Simulation summary

intermetallic LaCu₂ (P6/mmm) / WC / calculated band gap E_g 0.00 eV
intermetallic AuPd₂InSn₂ (P-3m1) / r2SCAN / calculated band gap E_g 0.00 eV
BN (P-6m2) / rev-vdW-DF2 / elastic constant C33 34.91 GPa / elastic constant C44 5.89 GPa / Voigt-Reuss-Hill Poisson ratio ν_VRH 0.220 [expt.: BN (cubic, F-43m): Poisson's ratio 0.15]
B2 ScAg (Pm-3m) / optB86b-vdW / DOS near E_F (about ±0.2 eV) 0.845 states/eV per atom / mean Fermi velocity ⟨v_F⟩ 4.365 10⁵ m/s / unscreened plasma energy averaged over polarisation directions 4.870 eV / orientation-averaged ρλ product 10.60 10⁻¹⁶ Ω m²
ordered Ge₀.₅Si₀.₅C (P-4m2), biaxially strained by -2% in the (100) plane / PBE / strain energy E_s 14.40 meV atom⁻¹ / half-trace of the in-plane stress tensor (compression negative) -10.30 GPa
intermetallic LiPt (P-6m2) / PBEsol / (ρλ)_c 29.90 10⁻¹⁶ Ω m²
wurtzite ZnS (P6₃mc), biaxially strained by +2% in the (0001) plane / HSE06 / calculated band gap E_g 3.42 eV [expt.: unstrained ZnS (2H, P63mc): band gap 3.91 eV (2 K, gap at Gamma)]
sodium niobium sulfide (NaNbS₂) (P6₃/mmc) / PET-OMAD-S (machine-learned potential) (remark: without LO-TO splitting) / top zone-centre optical mode 398 1/cm
intermetallic NbTaMo (I4mm) / PBEsol / E_f -0.13 eV per atom
tetragonal GeS₂ (I-42d) / rSCAN / electron band mass 1.02 mₑ
fluorite-type PtGa2 (Fm-3m), -1% biaxial strain in the (110) plane / PBEsol (remark: doubtful) / strain energy E_s 1.696 meV atom⁻¹
In₂PN (P-4m2) / PBE+D3 / volume per atom 20.7 A^3/atom